DFT results

K-for-Zr substitution in amorphous Cu50Zr50 (site-averaged) was studied in r2SCAN (remark: a learned potential made the glass), where its Bader partial charge of potassium equals 0.55 e, its V_Bader(K) equals 15.6 Å³, its magnetic moment on K equals 0 μ_B and its nearest-neighbour distance from K equals 2.89 Å.

Within r2SCAN, an extra K atom in amorphous Ru46W28N26 (relaxed from the largest voids, mean over sites) (remark: a learned potential made the glass) is found to have a Bader partial charge of potassium at the transition state of the lowest-activation-energy hop of 0.66 e, an atoms-in-molecules (AIM) volume of K at the saddle of the easiest diffusion jump of 13.8 Å³, a local magnetic moment of K at the transition state of the lowest-barrier jump of 0 μ_B and a d_NN(K) at the saddle point of the lowest-barrier hop of 2.35 Å.

Within r2SCAN, K on Ti's site in Ti2AlN (P63/mmc) is found to have a partial charge on potassium from Bader analysis of 0.55 e, a magnetic moment on the K atom of 0 μ_B, a relaxation volume of 15.7 Å³, a nearest K–N separation of 2.56 Å, a nearest K–Al separation of 2.84 Å and a nearest K–Ti separation of 3.10 Å.

Potassium diffusing by the vacancy mechanism in intermetallic Ru2Al3 (I4/mmm) (substitutional on the Al site, paired with V_Al) was studied in r2SCAN, where its Q_Bader(K), lowest-energy state equals 0.48 e, its local magnetic moment on K in the most stable configuration equals 0 μ_B, its relaxation volume in the lowest-energy state equals 4.2 Å³, its closest K-Ru contact in the lowest-energy structure equals 2.55 Å and its closest K-Al contact in the lowest-energy structure equals 2.69 Å.

Within r2SCAN, K migration by the vacancy mechanism in TiC (Fm-3m) (on Ti's site, paired with a vacancy of Ti) is found to have a Q_Bader(K), lowest-energy state of 0.61 e, a local magnetic moment on K in the most stable configuration of 0 μ_B, a relaxation volume in the lowest-energy state of 8.7 Å³, a closest K-C contact in the lowest-energy structure of 2.46 Å and a closest K-Ti contact in the lowest-energy structure of 2.91 Å.

K on Ru's site in Ru (P63/mmc) was studied in r2SCAN, where its partial charge on potassium from Bader analysis equals 0.49 e, its magnetic moment on the K atom equals 0 μ_B, its relaxation volume equals 8.9 Å³ and its nearest K–Ru separation equals 2.75 Å.

Within r2SCAN, potassium diffusing by the vacancy mechanism in intermetallic ScAl (Pm-3m) (substitutional on the Sc site, paired with V_Sc) is found to have a Q_Bader(K), lowest-energy state of 0.54 e, a local magnetic moment on K in the most stable configuration of 0 μ_B, a relaxation volume in the lowest-energy state of 4.4 Å³, a closest K-Al contact in the lowest-energy structure of 3.07 Å and a closest K-Sc contact in the lowest-energy structure of 3.27 Å.

Within r2SCAN, an extra K atom in amorphous Hf41Si11N48 (relaxed from the largest voids, mean over sites) (remark: a learned potential made the glass) is found to have a Bader charge of K at its equilibrium site of 0.68 e, a volume enclosed by the zero-flux surfaces around K at its equilibrium site of 15.0 Å³, a magnetic moment of K at rest of 0 μ_B and a distance from K to its nearest neighbor at rest of 2.52 Å.

Within r2SCAN, K on Ni's site in NiSi2 (Fm-3m) is found to have a partial charge on potassium from Bader analysis of 0.62 e, a magnetic moment on the K atom of 0 μ_B, a relaxation volume of 23.5 Å³, a nearest K–Ni separation of 2.80 Å and a nearest K–Si separation of 2.85 Å.

K on Ta's site in amorphous Ni50Ta50 (mean over sites) was studied in r2SCAN (remark: a learned potential made the glass), where its Bader partial charge of potassium equals 0.43 e, its V_Bader(K) equals 12.9 Å³, its magnetic moment on K equals 0 μ_B and its nearest-neighbour distance from K equals 2.59 Å.